Simulation summary

Compound  Case  Method  Remark  E$_b$ = E$_{slab}$ + E$_{atom}$ − E$_{slab}$+atom [eV]
single Sb adatom on one-layer MoTe$_2$  prior to any reaction with the substrate  PBEsol  the same calculation in r2SCAN+rVV10 missed its lab check  0.61